{"formula": "Ti₃Te₄", "case": "film, in (110) orientation,, about 7 Å thick, with Se for the outermost Te", "xc": "LDA", "net magnetization [μ_B/atom]": 0.00}
{"formula": "Hf2IrCo2", "case": "(100) film, about 10 Å thick (on the ordered crystal's own axes), with Fe for the outermost Co", "xc": "HSEsol", "net magnetization [μ_B/atom]": 0.60}
{"formula": "MnFe₂Pt(100) surface", "sg": "I4/mmm, no. 139", "case": "3.6 Å film", "xc": "GGA-PBEsol", "remark": "not the ground state", "net magnetization [μ_B/atom]": 2.50}
{"formula": "Mn₂Ni₃", "sg": "C2/m, no. 12", "xc": "r²SCAN", "remark": "doubtful: the cells may be in different spin or electronic states, so their differences needn't come from the stated change", "net magnetization [μ_B/atom]": 1.37}
{"formula": "Fe₆In₂B", "sg": "P6̄2m, no. 189", "xc": "r²SCAN", "net magnetization [μ_B/atom]": 1.72}
{"formula": "Fe₄CoAl₂(0001) surface", "sg": "R3̄m, no. 166", "case": "5.8 Å film", "xc": "GGA-PBEsol", "net magnetization [μ_B/atom]": 1.26}
{"formula": "La₂RuAlO₆(112̄0) surface", "sg": "R3̄, no. 148", "case": "5.5 Å film", "xc": "GGA-PBEsol", "net magnetization [μ_B/atom]": 0.30}
{"formula": "Co3Pt3Ni2", "sg": "Immm", "xc": "HSE06", "net magnetization [μ_B/atom]": 1.12}
{"formula": "Co₅Ni₂", "case": "film, in (001) orientation,, about 11 Å thick ({210} on the underlying cubic axes), with Cu for the outermost Co", "xc": "r²SCAN", "net magnetization [μ_B/atom]": 1.25}
{"formula": "NaSmSe₂(112̄0) surface", "sg": "R3̄m, no. 166", "case": "4.2 Å film", "xc": "GGA-PBEsol", "net magnetization [μ_B/atom]": 1.25}
{"formula": "TaNi₂Al", "case": "film, in (110) orientation,, about 13 Å thick, with Fe for the outermost Ni", "xc": "r²SCAN", "net magnetization [μ_B/atom]": 0.27}
{"formula": "FeCo₄", "sg": "R3̄m, no. 166", "xc": "GGA-PBEsol", "net magnetization [μ_B/atom]": 1.93, "expt.": "Fe0.2Co0.8 (alloy): saturation moment per atom 1.95 μB"}
{"formula": "Gd2Ge2O7", "sg": "C2/m", "xc": "SCAN+rVV10", "net magnetization [μ_B/atom]": 1.27}
{"formula": "Ti₂V₂GaS₈", "sg": "Imm2, no. 44", "xc": "GGA-PBEsol", "net magnetization [μ_B/atom]": 0.07}
{"formula": "Gd₃Ni₃Al₂Ga", "sg": "Amm2, no. 38", "xc": "v2-sregTM", "net magnetization [μ_B/atom]": 2.42}
{"formula": "FrVTe₂(001) surface", "sg": "C2/c, no. 15", "case": "8.5 Å film", "xc": "GGA-PBEsol", "net magnetization [μ_B/atom]": 0.50}